CuBiZrS4 in Imma, at 2 GPa; SevenNet-0 (machine-learned potential); cell volume per atom: 21.9 Å3/atom
ordered Sr0.75Ca0.25Br2 in I4/mmm; DFT-PBEsol; cell volume per atom: 31.6 Å3/atom
SrMgZnGa2 in I-4m2, at 3 GPa; hybrid DFT (HSE06); D(E) averaged from about 0.2 eV below to about 0.2 eV above E_F: 0.371 states/eV per atom
MgCd3SeTe3 in Amm2; DFT (LDA); CBM effective mass: 0.07 m_0
Sr2RuInO6 in Fm-3m; SCAN+rVV10 (remark: not the ground state); orientationally averaged effective hole mass (harmonic average): 1.803 m_0; maximum local spin moment: 2.019 Bohr magnetons
ordered Cd0.75Hg0.25S0.75Se0.25 in Amm2; DFT (LDA) (remark: doubtful: it includes the strain energy of another functional's geometry); formation energy from the elements: -0.53 eV atom⁻¹
Nb2Mo3 in Fmmm; DFT (r2SCAN); cell volume per atom: 16.5 Å3/atom
ordered GeS0.25Se0.25Te0.5 in R3m, -0.5% biaxial strain in the (0001) plane; hybrid DFT (HSE06); computed E_g: 0.50 eV